## BeHgMg₂S₄ (R3m, #160)
GW (G0W0 from r2SCAN) results
calculated band gap: 2.5 eV

## BaLa₂SnO₆ (R3, #146), lattice fixed to that of SrLa₂SnO₆
DFT (r2SCAN) results
softest optical mode frequency at q = 0 (negative if unstable): 100.7 cm^-1